{"compound": "Cu(P(CH3)3)(acac) adsorbed on Al-terminated θ-CuAl2(001) precovered with 10.9 Al per nm²", "system": "1.83 nm² cell, acac: acetylacetonate", "method": "RPBE//rev-vdW-DF2", "remark": "the same calculation in rev-vdW-DF2 missed its lab check on clean surfaces; the surface itself rearranges; an adsorbed state may be short-lived; it may split as it lands; a bond is so stretched that an adsorbate may be little more than its pieces; the clean surface was searched harder than the layer; it binds differently on the clean surface", "adsorption energy difference from the bare surface (positive if weaker) [eV]": 0.68}
{"compound": "Ru(CH2CHCH2)2(cod) adsorbed on Ru(0001) precovered with 7.5 O per nm²", "system": "1.59 nm² cell, cod: 1,5-cyclooctadiene", "method": "optB88-vdW//rev-vdW-DF2", "remark": "the same calculation in rev-vdW-DF2 missed its lab check on clean surfaces; it may split as it lands", "adsorption energy difference from the bare surface (positive if weaker) [eV]": -0.20}
{"compound": "adsorbed Co(CO)₃(NO) on the silicon-terminated (111) surface of CoSi₂ already bearing 3.6 CO per square nanometer", "system": "simulation cell of 1.12 nm² in the surface plane", "method": "r2SCAN+rVV10//rev-vdW-DF2", "remark": "the same calculation in rev-vdW-DF2 missed its lab check on clean surfaces; it binds differently on the clean surface", "adsorption energy difference from the bare surface (positive if weaker) [eV]": -0.37}
{"compound": "adsorbed SiH₂I₂ on the silicon-terminated (110) surface of Mo₃Si already bearing 3.7 N(CH₃)₂ per square nanometer", "system": "simulation cell of 1.35 nm² in the surface plane", "method": "optB88-vdW//rev-vdW-DF2", "remark": "the same calculation in rev-vdW-DF2 missed its lab check on clean surfaces; the layer rearranges into a higher form than its reference, and a lower one may exist; an adsorbed state may be short-lived; it may split as it lands; the search may have missed a lower arrangement of the layer", "adsorption energy difference from the bare surface (positive if weaker) [eV]": 0.47}
{"compound": "Si₂Cl₆ on Ni/Si-terminated NiSi(111) with preadsorbed Cp (1.9 nm⁻²)", "system": "simulation cell of 1.54 nm² in the surface plane", "method": "rev-vdW-DF2", "remark": "this method missed its lab check on clean surfaces; the clean surface's cell may differ in width", "adsorption energy difference from the bare surface (positive if weaker) [eV]": -0.13}
{"compound": "H2 adsorbed on Al/Rh-terminated RhAl(110) precovered with 13.8 H per nm²", "system": "1.01 nm² cell", "method": "optB88-vdW//rev-vdW-DF2", "remark": "the same calculation in rev-vdW-DF2 missed its lab check on clean surfaces; it may split as it lands; it binds differently on the clean surface", "adsorption energy difference from the bare surface (positive if weaker) [eV]": 0.34}
{"compound": "OH adsorbed on Rh(211) precovered with 1.7 acac per nm²", "system": "1.78 nm² cell, acac: acetylacetonate", "method": "RPBE//rev-vdW-DF2", "remark": "the same calculation in rev-vdW-DF2 missed its lab check on clean surfaces; the clean surface's cell may differ in width", "adsorption energy difference from the bare surface (positive if weaker) [eV]": 0.07}
{"compound": "SiH2I2 adsorbed on Co/Si-terminated CoSi(100) precovered with 4.3 PF3 per nm²", "system": "1.17 nm² cell", "method": "r2SCAN+rVV10//rev-vdW-DF2", "remark": "the same calculation in rev-vdW-DF2 missed its lab check on clean surfaces; an adsorbate has partly split; an adsorbed state may be short-lived; it may split as it lands; the slab's lower magnetic state isn't used; it binds differently on the clean surface", "adsorption energy difference from the bare surface (positive if weaker) [eV]": 1.68}
{"compound": "SiCl₄ on Si-terminated tetragonal MoSi₂(112) with 1.8 C₆H₆ nm⁻² preadsorbed", "system": "simulation cell of 1.65 nm² in the surface plane", "method": "r2SCAN+rVV10//rev-vdW-DF2", "remark": "the same calculation in rev-vdW-DF2 missed its lab check on clean surfaces; the clean surface's cell may differ in width", "adsorption energy difference from the bare surface (positive if weaker) [eV]": -0.13}
{"compound": "AlH(CH3) adsorbed on Al/Ni-terminated NiAl(110) precovered with 3.0 Me-amd per nm²", "system": "1.64 nm² cell, Me-amd: N,N'-dimethylacetamidinate", "method": "optB88-vdW//rev-vdW-DF2", "remark": "the same calculation in rev-vdW-DF2 missed its lab check on clean surfaces; the clean surface's cell may differ in width", "adsorption energy difference from the bare surface (positive if weaker) [eV]": 0.03}
{"compound": "SiHCl₃ adsorbed on F-precovered (15.7 nm⁻²) Si-terminated TaSi₂(10-12)", "system": "simulation cell of 1.53 nm² in the surface plane", "method": "rev-vdW-DF2", "remark": "this method missed its lab check on clean surfaces; the surface itself rearranges; the layer rearranges into a lower form than its reference; an adsorbed state may be short-lived; the layer has a lower arrangement that the search missed; the search may have missed a lower arrangement of the layer; may include a further rebuilding of the surface", "adsorption energy difference from the bare surface (positive if weaker) [eV]": 0.02}
{"compound": "adsorbed HI on Mo(110) with preadsorbed C₆H₆ at 1.7 per nm²", "system": "simulation cell of 1.75 nm² in the surface plane", "method": "RPBE//rev-vdW-DF2", "remark": "the same calculation in rev-vdW-DF2 missed its lab check on clean surfaces; an adsorbed state may be short-lived; the clean surface's cell may differ in width", "adsorption energy difference from the bare surface (positive if weaker) [eV]": 0.10}
{"compound": "(CH₃)₃CNH₂ on acac-precovered Ir(111) (3.1 acac/nm²)", "system": "1.61 nm² cell, acac: acetylacetonate", "method": "RPBE//rev-vdW-DF2", "remark": "the same calculation in rev-vdW-DF2 missed its lab check on clean surfaces; the layer rearranges into a higher form than its reference, and a lower one may exist; the layer has a lower arrangement that the search missed; the search may have missed a lower arrangement of the layer; the clean surface's cell may differ in width", "adsorption energy difference from the bare surface (positive if weaker) [eV]": 2.55}
{"compound": "AlH(CH3)2 adsorbed on Al/Co-terminated CoAl(110) precovered with 6.6 Cl per nm²", "system": "0.91 nm² cell", "method": "RPBE//rev-vdW-DF2", "remark": "the same calculation in rev-vdW-DF2 missed its lab check on clean surfaces; an adsorbed state may be short-lived; it may split as it lands", "adsorption energy difference from the bare surface (positive if weaker) [eV]": 0.91}
{"compound": "SiH3CH3 adsorbed on Si-terminated NbSi2(10-12) precovered with 16.3 F per nm²", "system": "1.53 nm² cell", "method": "rev-vdW-DF2", "remark": "this method missed its lab check on clean surfaces; the surface itself rearranges; it may split as it lands; the layer has a lower arrangement that the search missed; may include a further rebuilding of the surface; it binds differently on the clean surface", "adsorption energy difference from the bare surface (positive if weaker) [eV]": 0.57}
{"compound": "SiHCl3 adsorbed on Ru/Si-terminated CsCl-type RuSi(110) precovered with 14.4 Si per nm²", "system": "0.97 nm² cell", "method": "optB88-vdW//rev-vdW-DF2", "remark": "the same calculation in rev-vdW-DF2 missed its lab check on clean surfaces; an adsorbed state may be short-lived; it may split as it lands; it binds differently on the clean surface", "adsorption energy difference from the bare surface (positive if weaker) [eV]": -0.10}
{"compound": "adsorbed Al(CH₃)₃ on the aluminum-terminated (110) surface of Al₃Ta already bearing 8.6 CH₃ per square nanometer", "system": "simulation cell of 1.4 nm² in the surface plane", "method": "rev-vdW-DF2", "remark": "this method missed its lab check on clean surfaces; an adsorbed state may be short-lived; it may split as it lands; the layer has a lower arrangement that the search missed; it binds differently on the clean surface", "adsorption energy difference from the bare surface (positive if weaker) [eV]": 0.68}
{"compound": "Al(CH3)2 adsorbed on Al-terminated RuAl(100) precovered with 1.9 dmbd per nm²", "system": "1.61 nm² cell, dmbd: 2,3-dimethylbutadiene", "method": "optB88-vdW//rev-vdW-DF2", "remark": "the same calculation in rev-vdW-DF2 missed its lab check on clean surfaces; the program warned about an electronic state; the clean surface's cell may differ in width", "adsorption energy difference from the bare surface (positive if weaker) [eV]": -0.18}
{"compound": "Ti(CH₃)Cl₃(ads) on C54-TiSi₂(111) (Si-term., 10.3 Cl/nm² preadsorbed)", "system": "simulation cell of 1.36 nm² in the surface plane", "method": "rev-vdW-DF2", "remark": "this method missed its lab check on clean surfaces; the surface itself rearranges; the layer rearranges into a lower form than its reference; it may split as it lands; an adsorbed state may be short-lived; the layer has a lower arrangement that the search missed; may include a further rebuilding of the surface; it binds differently on the clean surface", "adsorption energy difference from the bare surface (positive if weaker) [eV]": 0.69}